First-principles data

According to r2SCAN, Sr2RhO4 in I4_1/acd has a highest mode slope of 8.8 cm-1/GPa, a highest mode Gruneisen parameter of 1.80, a least Gruneisen parameter of modes from 50 cm-1 of -0.2 and a bulk modulus of 137 GPa. At the r2SCAN level, ZrO2 in P42/nmc shows an electron Frohlich coupling of 2.49, an electron polaron binding of 175 meV, an electron polaron mass of 1.5 m_e and a mean longitudinal polar phonon of 68 meV.